crystal	symmetry	system	method	remark	result
N_O in amorphous In-Ga oxide (In:Ga = 1:5)	-	at an O site with original Ga–O bond lengths of 1.84, 1.85 and 2.14 Å	r2SCAN meta-GGA	a learned potential made the glass; not checked against measurements, and a related check on crystals missed; the RPA puts such levels lower in energy; one site in one model	charge-state transition level (+/-) under the CBM 0.62 eV
interstitial oxygen in amorphous indium gallium zinc oxide (In:Ga:Zn = 2:1:3)	-	at a site where it rests at charge 0 as a peroxide ion, with O bonded to Zn at 2.01 Å, Ga at 2.13 Å, Zn at 2.39 Å, and O bonded to Zn at 1.98 Å, Zn at 2.09 Å, In at 2.50 Å	HSE06 (relaxed in HSE06)	a learned potential made the glass; not checked against measurements, and a related check on crystals missed; one site in one model	charge-state transition level (0/-) under the CBM 0.11 eV; charge-state transition level (0/-) referenced to the VBM 2.07 eV
O vacancy in amorphous In–Ga–Zn–O with a cation ratio In:Ga:Zn of 3:1:1	-	model 4 (168 atoms/cell)	HISS	a learned potential made the glass; not checked against measurements	(+2/0) charge transition level below the conduction band minimum, between the most stable site of each charge state -0.10 eV
amorphous gallium zinc oxide (Ga:Zn = 2:1 in atomic ratio) with interstitial oxygen	-	per-site values, averaged	HISS	a learned potential made the glass; not checked against measurements, and a related check on crystals missed	charge-state transition level (0/2-) under the CBM 2.03 eV; charge-state transition level (0/2-) referenced to the VBM 2.00 eV
interstitial O in amorphous In-Ga-Zn oxide (In:Ga:Zn = 2:3:1)	-	at a site where it rests at charge 0 as a peroxide ion, with O bonded to Ga at 1.97 Å, In at 2.33 Å, In at 2.57 Å, and O bonded to In at 2.28 Å, In at 2.43 Å	DD-PBE0	a learned potential made the glass; not checked against measurements, and a related check on crystals missed; one site in one model	charge-state transition level (0/2-) under the CBM 1.63 eV; charge-state transition level (0/2-) referenced to the VBM 2.21 eV
GeSi3	P-4m2	As on Si's site, an ordered alloy, on the 2g site with 2 Si + 2 Ge neighbours at a mean 2.38 Å	DD-RSH-CAM	a less sure level; may be too deep; this method missed its lab check	charge-state transition level (+/0) under the CBM 0.13 eV
interstitial H in amorphous In-Ga-Sn oxide (In:Ga:Sn = 4:1:1)	-	mean over samples	DD-PBE0	a learned potential made the glass; not checked against measurements; some of its traps are shallow in r2SCAN, and may ionise in a larger cell	(+1/-1) charge transition level below the conduction band minimum, between the most stable site of each charge state -0.52 eV
interstitial H in amorphous In2O3 (in cells of 150 atoms)	-	mean value over samples	HSE06 (relaxed in HSE06)	a learned potential made the glass; not checked against measurements; the RPA puts such levels lower in energy	charge transition level ε(+1/-1) below the CBM using the lowest-energy site of each charge state (-1 state restricted to the hydride) -1.48 eV
self-trapped holes (a peroxide at charge +2) in amorphous Ga-Zn oxide (Ga:Zn = 1:5)	-	on atoms within a few Å of an O site at the top of the valence band, originally bonded to Zn at 1.90 Å, Zn at 1.98 Å, Zn at 1.98 Å, Zn at 2.01 Å	DD-PBE0	a learned potential made the glass; not checked against measurements, and a related check on crystals missed; a single hole may be bound too weakly; one site in one model; includes a lasting rearrangement of the glass	charge-state transition level (2+/+) under the CBM 1.65 eV; charge-state transition level (+/0) under the CBM 2.73 eV; charge-state transition level (2+/+) referenced to the VBM 1.96 eV; charge-state transition level (+/0) referenced to the VBM 0.87 eV
Cl on O's site in amorphous In-Ga-Zn oxide (In:Ga:Zn = 2:2:1)	-	at an O site originally bonded to Ga at 1.93 Å, In at 2.09 Å, Zn at 2.15 Å, In at 2.15 Å	HISS	a learned potential made the glass; not checked against measurements; one site in one model; one of its charges may have a lower form; includes a lasting rearrangement of the glass	charge-state transition level (+/-) under the CBM -0.27 eV
F on O's site in amorphous In-Ga-Zn oxide (In:Ga:Zn = 1:3:6)	-	at an O site originally bonded to Zn at 1.92 Å, Zn at 1.97 Å, Ga at 2.03 Å, In at 2.23 Å	HISS	a learned potential made the glass; not checked against measurements; one site in one model; one of its charges may have a lower form; the ion has left its site, so it's more like an interstitial near a neutral vacancy; a lower form of another sort isn't counted	charge-state transition level (+/-) under the CBM -0.13 eV
F on O's site in amorphous In-Ga-Zn oxide (In:Ga:Zn = 1:4:1)	-	mean over sites	DD-PBE0	a learned potential made the glass; not checked against measurements; some of its traps are shallow in r2SCAN, and may ionise in a larger cell	charge-state transition level (+/-) under the CBM -0.04 eV
amorphous indium zinc oxide (In:Zn = 1:1 in atomic ratio) with interstitial oxygen	-	at a site where it rests at charge 0 as a peroxide ion, with O bonded to Zn at 1.99 Å, Zn at 2.16 Å, In at 2.21 Å, and O bonded to Zn at 2.12 Å, Zn at 2.19 Å, In at 2.30 Å	HSE06 (relaxed in HSE06)	a learned potential made the glass; not checked against measurements, and a related check on crystals missed; the RPA puts such levels lower in energy; one site in one model; includes a lasting rearrangement of the glass	charge-state transition level (0/2-) under the CBM 0.73 eV
substitutional Cl at the O site in amorphous Ga2O3	-	per-site values, averaged	HSE06 (relaxed in HSE06)	a learned potential made the glass; not checked against measurements	charge-state transition level (+/-) under the CBM 0.04 eV
Y on B's site in free-standing monolayer h-BN	-	-	dielectric-dependent range-separated hybrid r2SCAN	the electrons may not be bound; the conduction band edge is a weakly bound state; such values missed their lab check	charge-state transition level (0/-) under the CBM 1.77 eV
interstitial oxygen in amorphous indium gallium zinc oxide (In:Ga:Zn = 4:2:3)	-	site whose q = 0 relaxed structure is a peroxide, cation distances 1.91 Å (Zn) and 2.18 Å (In) for one O, 2.22, 2.28 and 2.31 Å (all In) for the other	r2SCAN meta-GGA	a learned potential made the glass; not checked against measurements, and a related check on crystals missed; a single hole may be bound too weakly; one site in one model; a lower form of another sort isn't counted; the holes would rather be in the valence band	charge-state transition level (-/2-) under the CBM 1.02 eV; charge-state transition level (-/2-) referenced to the VBM -0.01 eV
interstitial oxygen in amorphous indium gallium zinc oxide (In:Ga:Zn = 3:2:1)	-	at a site where it rests at charge 0 as a peroxide ion, with O bonded to Ga at 1.89 Å, Ga at 2.06 Å, and O bonded to Ga at 2.08 Å, In at 2.15 Å, In at 2.34 Å	HSE06 (relaxed in HSE06)	a learned potential made the glass; not checked against measurements, and a related check on crystals missed; one site in one model	charge-state transition level (0/-) under the CBM 0.52 eV; charge-state transition level (-/2-) under the CBM 1.33 eV; charge-state transition level (0/2-) referenced to the VBM 1.67 eV; charge-state transition level (-/2-) referenced to the VBM 1.26 eV
Cl_O defect in a-In-Ga-Zn-O with a cation ratio of In:Ga:Zn = 2:1:1	-	at an O site with original In–O bond lengths of 2.02, 2.06 and 2.12 Å	HSE06 (relaxed in HSE06)	a learned potential made the glass; not checked against measurements; one site in one model; one of its charges may have a lower form; the ion has left its site, so it's more like an interstitial near a neutral vacancy	charge-state transition level (+/-) under the CBM -0.42 eV
amorphous indium zinc oxide (In:Zn = 5:1 in atomic ratio) with interstitial oxygen	-	site whose q = 0 relaxed structure is a peroxide, In–O distances 2.13 and 2.21 Å to one O and 2.14, 2.33 and 2.63 Å to its partner	r2SCAN meta-GGA	a learned potential made the glass; not checked against measurements, and a related check on crystals missed; a single hole may be bound too weakly; one site in one model; includes a lasting rearrangement of the glass	charge-state transition level (0/-) under the CBM -0.05 eV; charge-state transition level (0/-) referenced to the VBM 0.75 eV; charge-state transition level (-/2-) referenced to the VBM 0.22 eV
F on O's site in amorphous InGaZnO4	-	at an O site originally bonded to Ga at 1.82 Å, Zn at 2.01 Å, In at 2.11 Å	DD-PBE0	a learned potential made the glass; not checked against measurements; one site in one model; one of its charges may have a lower form; the ion has left its site, so it's more like an interstitial near a neutral vacancy; includes a lasting rearrangement of the glass	charge-state transition level (+/-) under the CBM -0.01 eV